α-cristobalite SiO2(101) with 4.9 single silanols per nm², reaction O-AlMe(OiPr)* + O3 → O-AlMe(OCMe2-OOOH)* (oxidant's insertion; following O-H* + AlMe2(OiPr) → O-AlMe(OiPr)* + CH4; the grafted Al is bonded to one O and one OH of the surface), 1.63 nm² cell / r²SCAN+rVV10 (remark: the saddle covers only part of the step) / ΔE_ZPE of the intrinsic activation barrier (adsorbed state → TS) -0.15 eV / zero-point energy correction to the transition-state energy relative to the separated reactants -0.13 eV
polar orthorhombic (Pca21) Hf0.5Zr0.5O2 with Er on 12.5% of the cation sites and compensating vacancies on 3.12% of the O sites, stress-free, one quasi-random Hf14Zr14Er4O62 cell / r²SCAN+rVV10 / mean q_B(Er) 2.21 e / mean q_B(Hf) 2.72 e / mean q_B(Zr) 2.68 e / mean q_B(O) -1.36 e
Si, Tc(i) defect, charge 0, spin 1/2, about D2d symmetry, nucleus: Tc with 10 Si at 2.43 to 2.74 Å, part of the defect and with the most spin / DD-PBE0 on HSE06 geometries (remark: sensitive to the k-mesh) / spin-up minus spin-down electron count in the atom's Voronoi cell 0.400 electrons
scission of surface-bound CH3C into surface-bound CH3 and a carbon adatom on Rh(111) / optB88-vdW//rev-vdW-DF2 (remark: not checked against measurements) / reaction energy at infinite separation of the adsorbed species 1.00 eV